DFT results

amorphous (SiO₂)₀.₇₈₈(B₂O₃)₀.₂₁₂; r²SCAN (remark: a learned potential made the glass); low-frequency dielectric constant 3.55
amorphous Zn56Ge28W11Al5 oxide; r2SCAN with HSE06's shift (remark: a learned potential made the glass); calculated band gap energy by the Tauc method 3.86 eV; optical constant n at 633 nm 1.914
amorphous Hf66Ti29Zr5 oxide; r²SCAN (remark: a learned potential made the glass); low-frequency dielectric constant 21.4
amorphous Ge₂₆Si₂₉Se₄₅ (at.%); r2SCAN with HSE06's shift (remark: a learned potential made the glass); optical constant n at 1550 nm 3.007
amorphous (ZrO₂)₀.₅(TiO₂)₀.₃(PbO)₀.₂; r2SCAN+rVV10 (remark: a learned potential made the glass); gravimetric density 5.703 g/cm³; modulus of elasticity 98.0 GPa; average cation coordination number 5.99; average bond length d_avg 2.156 Å; formation energy per atom -3.20 eV per atom
amorphous (ZnO)₀.₆₈₁(WO₃)₀.₂₂(Ga₂O₃)₀.₀₉₉; r2SCAN with HSE06's shift (remark: a learned potential made the glass); optical constant n at 633 nm 1.954
amorphous (SiO₂)₀.₅₂(Al₂O₃)₀.₂₅₄(MgO)₀.₂₂₆; r²SCAN (remark: a learned potential made the glass); formation energy per atom -2.99 eV per atom
amorphous Fe₇₂Cr₆B₂₂ (at.%); r²SCAN (remark: a learned potential made the glass); gravimetric density 7.229 g/cm³; mean number of nearest neighbours 12.2; average bond length d_avg 2.469 Å; formation energy per atom 0.0543 eV per atom
amorphous Si₀.₅₄Al₀.₂₄Y₀.₂₂O₁.₆₄N₀.₀₈₆; r2SCAN with HSE06's shift (remark: a learned potential made the glass); calculated band gap energy by the Tauc method 6.23 eV; optical constant n at 633 nm 1.651
amorphous Fe₇₇Ni₅B₁₈ (at.%); r²SCAN (remark: a learned potential made the glass); gravimetric density 7.436 g/cm³; mean number of nearest neighbours 12.3; average bond length d_avg 2.479 Å; formation energy per atom 0.0335 eV per atom
amorphous Zr₈₀Si₂₀; r²SCAN (remark: a learned potential made the glass); gravimetric density 6.125 g/cm³; mean number of nearest neighbours 12.0; average bond length d_avg 3.123 Å; formation energy per atom -0.298 eV per atom
amorphous Si₀.₅Al₀.₃₅Ca₀.₁₅O₁.₁₇₇N₀.₃₃₂; r2SCAN with HSE06's shift (remark: a learned potential made the glass); calculated band gap energy by the Tauc method 5.50 eV; optical constant n at 633 nm 1.690
amorphous B30Y26Zr24Si20 oxide; r2SCAN with HSE06's shift (remark: a learned potential made the glass); calculated band gap energy by the Tauc method 5.67 eV; optical constant n at 633 nm 1.827
amorphous (TiO₂)₀.₇₂₂(Bi₂O₃)₀.₁₁₁(PbO)₀.₁₆₇; r2SCAN with HSE06's shift (remark: a learned potential made the glass); calculated band gap energy by the Tauc method 3.66 eV; optical constant n at 633 nm 2.387
amorphous Ag₁₀Ge₁₇Se₄₅S₂₈ (at.%); r2SCAN with HSE06's shift (remark: a learned potential made the glass); optical constant n at 1550 nm 2.651
amorphous (SiO₂)₀.₆₇₅(B₂O₃)₀.₂₄₅(P₂O₅)₀.₀₇₉; r2SCAN+rVV10 (remark: a learned potential made the glass); gravimetric density 2.179 g/cm³; modulus of elasticity 47.5 GPa; average cation coordination number 3.69; average bond length d_avg 1.530 Å; formation energy per atom -2.73 eV per atom
amorphous Si₃₀N₁₄O₁₀H₄₆ (at.%, 1.978 g/cm3); r2SCAN+rVV10 (remark: a learned potential made the glass); modulus of elasticity 44.9 GPa; average bond length d_avg 1.754 Å; formation energy per atom -0.697 eV per atom; pressure P 3.5 GPa
amorphous As₁₅Se₇₃S₁₂ (at.%); r2SCAN+rVV10 (remark: a learned potential made the glass); gravimetric density 4.054 g/cm³; modulus of elasticity 12.9 GPa; mean number of nearest neighbours 2.15; average bond length d_avg 2.353 Å; formation energy per atom 0.0508 eV per atom
amorphous (SiO₂)₀.₆₆₇(B₂O₃)₀.₂₄₇(P₂O₅)₀.₀₈₇; r2SCAN+rVV10 (remark: a learned potential made the glass); gravimetric density 2.164 g/cm³; modulus of elasticity 46.4 GPa; average cation coordination number 3.67; average bond length d_avg 1.532 Å; formation energy per atom -2.71 eV per atom
amorphous (MgO)₀.₇₈₈(Al₂O₃)₀.₂₁₂; r²SCAN (remark: a learned potential made the glass); formation energy per atom -2.904 eV per atom
amorphous (Nb₂O₅)₀.₂₉₁(La₂O₃)₀.₂₈₃(HfO₂)₀.₄₂₅; r2SCAN with HSE06's shift (remark: a learned potential made the glass); calculated band gap energy by the Tauc method 4.48 eV; optical constant n at 633 nm 2.114
amorphous Ge35Si20Sb15Te30; r2SCAN+rVV10 (remark: a learned potential made the glass); gravimetric density 4.988 g/cm³; modulus of elasticity 39.3 GPa; mean number of nearest neighbours 3.29; average bond length d_avg 2.583 Å; formation energy per atom 0.119 eV per atom
amorphous Mg50Si43Ti7 oxide; HSE06 (remark: a learned potential made the glass); calculated gap with tail states 4.68 eV
amorphous (Nb₂O₅)₀.₄₁₃(La₂O₃)₀.₂₄(HfO₂)₀.₃₄₇; r²SCAN (remark: a learned potential made the glass); low-frequency dielectric constant 21.8